Calculated properties

Crystal  Symmetry  Method  Formation energy [eV/atom]
MnFeO2(OH)2  P1  r2SCAN+U+rVV10  -1.56
lithium gallium iodide (Li3Ga2I6)  P-31m  r2SCAN+rVV10  -0.92
Fe2P2O7  C2/m  r2SCAN+U  -2.22
Be2H2O  I-4m2  r²SCAN  -1.15